- RbAgSeO4 [P63]: r2SCAN energy separation between the two highest valence bands 0.00 eV
- NaPb [I41/acd]: r2SCAN energy separation between the two highest valence bands 0.00 eV
- Na3PtRh3O8 [R-3m]: r2SCAN energy separation between the two highest valence bands 0.15 eV
- RbPaOCl4 [C2/m]: r²SCAN+rVV10 energy separation between the two highest valence bands 0.01 eV
- ThFe4P12 [Im-3]: r2SCAN energy separation between the two highest valence bands 0.21 eV
- Mg2ZnAs2 [P3m1]: r2SCAN energy separation between the two highest valence bands 0.00 eV
- PbBiVO5 [C2/m]: r2SCAN energy separation between the two highest valence bands 0.25 eV
- RbPbIF2 [Cmcm]: r2SCAN energy separation between the two highest valence bands 0.00 eV
- La3NSe3 [C2/m]: r²SCAN+rVV10 energy separation between the two highest valence bands 0.54 eV
- Cu2ZnSiS4 [Pc]: r2SCAN energy separation between the two highest valence bands 0.01 eV
- C24H16F4N2O4 [P-1]: r²SCAN+rVV10 energy separation between the two highest valence bands 0.00 eV
- Fr2RbNbTe4 [I-42m]: r²SCAN+rVV10 energy separation between the two highest valence bands 0.00 eV
- Fr2PdSe2 [Immm]: r²SCAN+rVV10 energy separation between the two highest valence bands 0.41 eV
- BaYCuTe2S [Cmcm]: r²SCAN+rVV10 energy separation between the two highest valence bands 0.06 eV
- KMgInBr6 [P-31c]: r²SCAN+rVV10 energy separation between the two highest valence bands 0.00 eV
- BaPr2Sc2O7 [P42/mnm]: r2SCAN energy separation between the two highest valence bands 0.00 eV
- NaCaYH6 [P-6]: r2SCAN energy separation between the two highest valence bands 0.12 eV
- MgZrSe3 [P21/m]: r²SCAN+rVV10 energy separation between the two highest valence bands 0.06 eV
- Th(NO3)2(OH)2·2H2O [C2/c]: r²SCAN+rVV10 energy separation between the two highest valence bands 0.00 eV
- CsRbAu2Se2 [Amm2]: r²SCAN+rVV10 energy separation between the two highest valence bands 1.10 eV
- Ba3ZrSn2O9 [P-3m1]: r2SCAN energy separation between the two highest valence bands 0.00 eV
- C15H11IO4 [P-1]: r²SCAN+rVV10 energy separation between the two highest valence bands 0.16 eV
- TiFeIrAl [F-43m]: r2SCAN energy separation between the two highest valence bands 0.00 eV
- alpha-Sm2S3 [Pnma]: r2SCAN energy separation between the two highest valence bands 0.00 eV
- Rb(UO2)2(C2O4)2(OH)·2H2O [P21/m]: r²SCAN+U energy separation between the two highest valence bands 0.00 eV
- PaOSeCl [R3m]: r²SCAN+rVV10 energy separation between the two highest valence bands 0.00 eV
- RbAg2Cd2Cl7 [I4/mmm]: r²SCAN+rVV10 energy separation between the two highest valence bands 0.00 eV
- CaCuSF [P4/nmm]: r2SCAN energy separation between the two highest valence bands 0.00 eV
- Rb4HoTm3Se8 [R-3m]: r²SCAN+rVV10 energy separation between the two highest valence bands 0.00 eV
- TaIrGe [F-43m]: r2SCAN energy separation between the two highest valence bands 0.00 eV
- SbO2(OH) [Fdd2]: r2SCAN energy separation between the two highest valence bands 0.00 eV
- Ba2Mg2GeSi [P-6m2]: r2SCAN energy separation between the two highest valence bands 0.00 eV